{"formula": "delafossite CuInO2", "sg": "No. 166", "case": "-1.5% uniaxial strain along [11-20]", "xc": "AM05", "elastic strain energy [meV per atom]": 1.411, "tension-positive uniaxial stress [GPa]": -2.009}
{"formula": "In4GaAsSb4", "sg": "Imm2", "case": "+2.4% biaxial strain in the (001) plane, other dimensions held", "xc": "GGA-PBEsol", "elastic strain energy [meV per atom]": 11.14, "average of the two in-plane principal stresses (tension taken as positive) [GPa]": 2.195}
{"formula": "IrN2", "sg": "No. 14", "case": "+1.5% uniaxial strain along [100], other dimensions held", "xc": "B3LYP+SOC", "elastic strain energy [meV per atom]": 4.816, "tension-positive uniaxial stress [GPa]": 10.78}
{"formula": "wurtzite CdS", "sg": "P63mc", "case": "+4.5% biaxial strain in the (0001) plane, other dimensions held", "xc": "PET-MAD-S 1.6+D3(BJ) (machine-learned potential)", "elastic strain energy [meV per atom]": 41.21, "average of the two in-plane principal stresses (tension taken as positive) [GPa]": 5.354}